- cotunnite hafnium dioxide, manganese incorporated on the hafnium sublattice, 1/8 substitution: DFT-PBEsol net spin moment of the cell 3 μB
- NaGaGeS4 [I-4], B substituting for Ge, 1 in 4: DFT (LDA) net spin moment of the cell 1 μB, largest spin moment on one atom 0.219 μB
- CsP2H3O6 [P-1], S substituting for P (site 2 of 2), 1 in 4: DFT (r2SCAN) net spin moment of the cell 1 μB, largest spin moment on one atom 0.161 μB
- akimotoite (MgSiO3) [R-3], Br substituting for O, 16.7% Br: WC net spin moment of the cell 1 μB, largest spin moment on one atom 0.569 μB